Computed values

Task: estimate the optB88-vdW result for HfNiAuAl (space group P-3m1, #164).
Answer: N(E) within ~0.4 eV of EF 0.470 states/eV per atom